Calculated properties

Formula; System; Theory; Remark; Result
fcc Cu(111) / L12 Al3Li(111) junction; listed from the bottom up, matched at 19:4 surface cells, strained by up to 1.3%, each crystal's close-packed rows turned from the last one's by 23°; r²SCAN; "an idealized interface; a layer is distorted or partly rebuilt"; "Cu–Al₃Li interlayer spacing (Cu bottom, Al₃Li top) 2.03 Å; interfacial Cu-Li bond length (shortest), lower Cu and upper Al₃Li 2.51 Å; interfacial Cu-Al bond length (shortest), lower Cu and upper Al₃Li 2.37 Å"
fcc Cu(111) / 7 atomic planes of Ta-terminated rock-salt TaN(111) / 3 atomic planes of bcc Ta(110) / fcc Cu(111) junction; listed from the bottom up, matched at 19:13:14:19 surface cells, strained by up to 3.9%, each crystal's close-packed rows turned from the last one's by 10° then 16° then 7°, the two leads aligned; r²SCAN; an idealized interface; "interlayer spacing (between the TaN and the Ta) 2.42 Å; shortest N-Ta distance (between the TaN and the Ta) 3.69 Å; shortest Ta-Ta distance (between the TaN and the Ta) 2.76 Å"
the rock-salt TaC(001) / fcc Rh(111) junction; listed from the bottom up, matched at 3:5 surface cells, strained by up to 2.2%, each crystal's close-packed rows turned from the last one's by 14°; r²SCAN; an idealized interface; "interlayer spacing (between the lower TaC and the upper Rh) 2.22 Å; C–Rh distance of closest approach between TaC and the Rh on top of it 2.05 Å; Ta–Rh distance of closest approach between TaC and the Rh on top of it 2.58 Å"
hcp Ru(0001) / 1 atomic plane of bcc Mo(110) / hcp Ru(0001) junction; listed from the bottom up, matched at 15:14:15 surface cells, strained by up to 1.8%, each crystal's close-packed rows turned from the last one's by 11° then 11°; r²SCAN; "an idealized interface; a layer is distorted or partly rebuilt"; "interlayer separation d (lower Ru/Mo) 2.22 Å; smallest nearest-neighbour Ru–Mo separation between the lower ruthenium crystal and the molybdenum 2.66 Å"
bcc Mo(110) / fluorite AuAl2(110) junction; listed from the bottom up, matched at 4:1 surface cells, strained by up to 2.4%, close-packed rows parallel; r²SCAN; an idealized interface; "Mo–AuAl₂ interlayer spacing (Mo bottom, AuAl₂ top) 2.26 Å; interfacial Mo-Al bond length (shortest), lower Mo and upper AuAl₂ 2.71 Å; interfacial Mo-Au bond length (shortest), lower Mo and upper AuAl₂ 2.79 Å"
bcc Mo(110) / 9 atomic planes of O-terminated monoclinic MoO2(010) / bcc W(110) junction; listed from the bottom up, matched at 12:3:12 surface cells, strained by up to 3.8%, each crystal's close-packed rows turned from the last one's by 12° then 12°; r²SCAN; "an idealized interface; a layer is distorted or partly rebuilt; a lower structure may exist"; "interlayer distance from the MoO₂ to the overlying W 1.30 Å; d_min(O-W) between the MoO₂ and the top W 2.01 Å; d_min(Mo-W) between the MoO₂ and the top W 2.62 Å"
fcc Ir(111)/TiN(111)/fcc Ir(111) junction with 15 atomic layers of N-terminated rock-salt TiN; listed from the bottom up, matched at 16:13:16 surface cells, strained by up to 0.5%, each crystal's close-packed rows turned from the last one's by 14° then 14°, the two leads twinned; r²SCAN; "an idealized interface; a lower structure may exist"; "lower-interface interlayer spacing, Ir–TiN 1.88 Å; closest Ir-N approach between the lower Ir and the TiN 1.99 Å; closest Ir-Ti approach between the lower Ir and the TiN 2.90 Å"
the CsCl-type IrAl(110) / 7 atomic planes of N-terminated rock-salt TiN(111) / CsCl-type IrAl(110) junction; listed from the bottom up, matched at 6:10:6 surface cells, strained by up to 1.3%, each crystal's close-packed rows turned from the last one's by 19° then 19°; r²SCAN; an idealized interface; "layer spacing where the lower IrAl slab meets TiN 1.77 Å; minimum Al-N distance at the interface between the lower IrAl and the TiN 1.87 Å; minimum Al-Ti distance at the interface between the lower IrAl and the TiN 2.81 Å; minimum Ir-N distance at the interface between the lower IrAl and the TiN 2.06 Å; minimum Ir-Ti distance at the interface between the lower IrAl and the TiN 2.98 Å"
the MnP-type PtSi(010) / 7 atomic planes of Ta-terminated rock-salt TaN(111) / MnP-type PtSi(010) junction; listed from the bottom up, matched at 1:4:1 surface cells, strained by up to 2.9%, each crystal's close-packed rows turned from the last one's by 15° then 15°; r²SCAN; "an idealized interface; a layer is distorted or partly rebuilt"; "perpendicular distance from the topmost atomic plane of TaN to the first atomic plane of the PtSi above 2.19 Å; shortest interfacial N-Si distance, TaN to top PtSi 3.29 Å; shortest interfacial N-Pt distance, TaN to top PtSi 3.48 Å; shortest interfacial Ta-Si distance, TaN to top PtSi 2.59 Å; shortest interfacial Ta-Pt distance, TaN to top PtSi 2.67 Å"
the fcc Cu(111) / L12 Al3Lu(111) junction; listed from the bottom up, matched at 16:3 surface cells, strained by up to 0.4%, each crystal's close-packed rows turned from the last one's by 30°; r²SCAN; an idealized interface; "Cu–Al₃Lu interlayer spacing (Cu bottom, Al₃Lu top) 2.19 Å; interfacial Cu-Al bond length (shortest), lower Cu and upper Al₃Lu 2.38 Å; interfacial Cu-Lu bond length (shortest), lower Cu and upper Al₃Lu 2.76 Å"
bcc Mo(110) / 3 atomic planes of Ta-terminated rock-salt TaN(111) / fcc Cu(111) junction; listed from the bottom up, matched at 10:9:12 surface cells, strained by up to 3.8%, each crystal's close-packed rows turned from the last one's by 0° then 29°; r²SCAN; an idealized interface; "interlayer distance from the TaN to the overlying Cu 2.21 Å; d_min(N-Cu) between the TaN and the top Cu 3.52 Å; d_min(Ta-Cu) between the TaN and the top Cu 2.51 Å"
WSi₂/TaN/WSi₂ heterostructure with C11b (110) leads and a rocksalt (111) spacer that is N-terminated and 7 atomic planes thick; listed from the bottom up, matched at 3:7:3 surface cells, strained by up to 3.4%, each crystal's close-packed rows turned from the last one's by 19° then 19°; r²SCAN; "an idealized interface; a layer is distorted or partly rebuilt; a lower structure may exist"; "perpendicular distance from the topmost atomic plane of TaN to the first atomic plane of the WSi₂ above 1.81 Å; shortest interfacial N-Si distance, TaN to top WSi₂ 1.77 Å; shortest interfacial N-W distance, TaN to top WSi₂ 1.97 Å; shortest interfacial Ta-Si distance, TaN to top WSi₂ 2.94 Å; shortest interfacial Ta-W distance, TaN to top WSi₂ 2.98 Å"